| crystal | space group | case | theory | remark | result |
|---|---|---|---|---|---|
| Sn2Si3Ge5 | R3m | +1.5% shear strain between [0001] and [1-100] | GFN1-xTB (tight binding) | - | energy difference ΔE with respect to the unstrained lattice 0.447 meV atom⁻¹; shear stress 0.381 GPa |
| Ba4GeS7SeSn | P1, no. 1 | - | MACE-MPA-0+D3(BJ) (machine-learned potential) | - | bulk modulus K 33 GPa |
| BrIS2V | P-1, no. 2 | - | rVV10 | - | E_f -0.82 eV per atom |
| AsHfSb | P4/nmm, no. 129 | - | hybrid DFT (HSE06) | - | calculated band gap Eg 0.00 eV |
| CdHfN2 | R-3m, no. 166 | -1.6% biaxial strain parallel to (0001) | WC | - | calculated band gap Eg 1.54 eV |
| AgCdTiZn | P4mm, no. 99 | - | optB86b-vdW | - | E_f -0.09 eV per atom |
| O6Ta2Zn | C2, no. 5 | - | WC | - | direction-averaged hole mass mh (harmonic mean) 1.918 m₀ |
| AuSnSb | Pmn21 | - | hybrid DFT (HSE06) | doubtful: it includes the strain energy of another functional's geometry | E_f -0.08 eV per atom |